Calculated properties

Neutral Pd_Pt (site 5 of 5) in RuPt14Pd intermetallic [P4/mmm, tetragonal] (32-atom cell, from the pure elements) was studied in r2SCAN, where its ΔEf equals -0.04 eV.